1. α-germanium selenide, Pt dopant on a Ge site: r2SCAN+rVV10 distance from the Pt atom to its nearest neighbour, Ge (charge 0) 2.43 Å, displacement of the Pt atom from the lattice site (charge 0) 1.51 Å, distance from the Pt atom to its nearest neighbour, Ge (charge -2) 2.47 Å, displacement of the Pt atom from the lattice site (charge -2) 1.10 Å, distance from the Pt atom to its nearest neighbour, Ge (charge -3) 2.42 Å, displacement of the Pt atom from the lattice site (charge -3) 1.08 Å
2. ferroelectric strontium bismuth tantalate, Be dopant on a Bi site, dopant-favourable growth limit, (Δμ_Be, Δμ_Bi) = (-4.85, -1.73) eV with respect to the elements: r2SCAN with HSE06 band edges (remark: not checked against measurements) formation energy with Fermi level at valence band top (charge +3) -0.46 eV, formation energy with Fermi level at valence band top (charge +2) 0.67 eV, formation energy with Fermi level at valence band top (charge +1) 1.91 eV, formation energy with Fermi level at valence band top (charge -1) 3.95 eV, formation energy with Fermi level in mid gap 2.07 eV
3. corundum (alumina), C dopant on an Al site neighboring a Ge dopant on an Al site, charge +1, spin 1/2, about C3 symmetry, nucleus: Al with 6 O at 1.82 to 2.16 Å, 2.99 Å from the atom with the most spin, mean of 3 alike: HSE06 (remark: the isotropic part lacks core polarization) isotropic ²⁷Al hyperfine coupling a 5.71 MHz, axial ²⁷Al hyperfine coupling b (A∥ = a + 2b) 1.17 MHz
4. AlIr (Pm3̄m, #221), Re diffusion via vacancies, substitutional on the Ir site, paired with V_Ir: r2SCAN Bader charge of Re (at the transition state) -0.79 e, magnetic moment of Re (at the transition state) 1.20 μB, relaxation volume (at the transition state) 3.3 Å³, shortest Re-Al distance (at the transition state) 2.47 Å, shortest Re-Ir distance (at the transition state) 2.63 Å
5. reactant complex of the gas-phase ligand exchange Cu(hfac)(cod) + AlH3 → CuH(cod) + AlH2(hfac), singlet; cod: 1,5-cyclooctadiene, hfac: hexafluoroacetylacetonate: r2SCAN-D4//ωB97X-D3(BJ) (remark: not checked against measurements) enthalpy at 298 K relative to the separated reactants -60.6 kJ/mol
6. a-InGaZnO₄ at a low density of 4.75 g/cm³, O atom (bonded to 1 In and 2 Ga; 3.71 Å from the defect) at an O vacancy holding two H (charge 0; as two H on metals; the missing O was bonded to 2 In, 1 Ga and 1 Zn; nearest metals In at 2.0 Å, Ga at 2.3 Å, Zn at 2.6 Å, In at 2.6 Å and Zn at 3.5 Å): r2SCAN (remark: not checked against measurements; a learned potential made the glass; includes a lasting rearrangement of the glass; with the core hole its sign may differ) initial-state O 1s binding-energy shift (relative to its element's mean in the defect-free film) -0.16 eV, initial-state O 1s binding-energy shift (relative to the same atom without the defect) 0.20 eV
7. low-cristobalite SiO₂(101) with surface fluorine at an areal density of 4.9 nm⁻², C atom (bonded to 3 H and C; one of 2 alike) of intact adsorbed AlMe2(OiPr), areal coverage of 0.61 per square nanometer: r2SCAN ΔSCF on r2SCAN+rVV10 geometries (remark: not checked against measurements) core-level C 1s binding-energy shift (relative to C bonded to 3 H and C in gaseous AlMe2(OiPr)) 0.89 eV, initial-state part of the C 1s shift (relative to C bonded to 3 H and C in gaseous AlMe2(OiPr)) 1.47 eV, final-state (screening) part of the C 1s shift (relative to C bonded to 3 H and C in gaseous AlMe2(OiPr)) -0.58 eV
8. monoclinic zirconia (P2₁/c, #14), N dopant on an O site neighboring an Y dopant on a Zr site, lowest-energy configuration for each charge state: r2SCAN (remark: the supercell may bias an open shell's anisotropy; not checked against measurements) lowest principal value of the elastic dipole (positive if it expands the crystal) (charge +1, Fermi level at the valence band top) 7.2 eV, middle principal value of the elastic dipole (positive if it expands the crystal) (charge +1, Fermi level at the valence band top) 11.8 eV, highest principal value of the elastic dipole (positive if it expands the crystal) (charge +1, Fermi level at the valence band top) 16.8 eV